Calculated properties

HgTiO3 (space group R-3) | HSE06 hybrid DFT | calculated minimum direct band gap: 3.05 eV | calculated SOC-corrected band gap: 2.96 eV
ReBeP (space group I4mm) | HSE06 hybrid DFT | calculated Eg: 0.00 eV
SrZnGa (space group P6̄m2) | r2SCAN meta-GGA | formation energy per atom: -0.41 eV/atom
Ti3Co3SiB2 (space group P-62m) | r2SCAN meta-GGA | calculated Eg: 0.00 eV
SrThSnTe₄ (space group I2₁2₁2₁) | r²SCAN+rVV10 | ρ_calc: 6.88 g/cm^3 | formation energy ΔEcp relative to the most competing phases: 66 meV atom⁻¹ | cohesion energy: 4.32 eV/atom
TbHfF7 (space group P21/m) | GGA-PBE | mean atomic volume: 16.1 A^3/atom
Na₃Ti₆NbO₁₆ (space group P2₁/m) | r²SCAN+rVV10 | formation energy per atom: -3.07 eV/atom
NiCo3GeO8 (space group R3m) | r²SCAN+U | formation energy per atom: -1.23 eV/atom